Computed values

(10-10) LaCl3, reaction La(SCH3)2* + Cl* + CH3SH(g) → La(SCH3)3* + HCl(g) at a top La atom (originally bonded to 8 Cl), 1.96 nm² supercell by rev-vdW-DF2//r2SCAN+rVV10 (remark: not checked against measurements) → energy of reaction for ligand uptake 0.42 eV
GaN(0001), with three Cl for every four top Ga atoms, reaction Ga(CF3COO)* + Cl* + CF3COOH(g) → Ga(CF3COO)2* + HCl(g) at a top Ga atom (originally bonded to 3 N and 2 Cl), 1.05 nm² cell by r2SCAN+rVV10 (remark: not checked against measurements; a state may be metastable; the polar slab has an unscreened field) → energy of reaction for ligand uptake 3.34 eV